Computed values

At the r2SCAN+rVV10 level, a 4-atom Ru cluster on Mo(110) (lowest flat-lying form) shows a minimum Ru–Ru distance within the cluster of 2.83 Å, a nearest-neighbor distance to a surface Mo atom of 2.35 Å, a net Bader charge of the cluster of -2.18 e, a net spin magnetisation of the cluster by Hirshfeld partitioning of 0.0 μ_B and an adhesion energy relative to the free cluster frozen in its supported geometry (positive = bound) of 20.80 eV. According to r2SCAN+rVV10, a supported Ru cluster of 6 atoms on α-SiO₂(101) (cristobalite) with 4.9 single SiOH/nm² (lowest-energy structure lying parallel to the surface) (remark: the program warned about an electronic state; the flat form isn't level) has a minimum Ru–Ru distance within the cluster of 2.14 Å, a nearest-neighbor distance to a surface O atom of 2.15 Å, a net Bader charge of the cluster of 0.18 e, a net spin magnetisation of the cluster by Hirshfeld partitioning of 3.8 μ_B and an adhesion energy relative to the free cluster frozen in its supported geometry (positive = bound) of 2.30 eV. At the PBEsol level, supported Ru_2 cluster on bare β-phase Mo₂N(001) (lowest-energy 3D or upright configuration) shows a minimum Ru–Ru distance within the cluster of 2.16 Å, a nearest-neighbor distance to a surface Mo atom of 2.55 Å, a net Bader charge of the cluster of -0.50 e, a net spin magnetisation of the cluster by Hirshfeld partitioning of 2.3 μ_B and an adhesion energy relative to the free cluster frozen in its supported geometry (positive = bound) of 5.33 eV.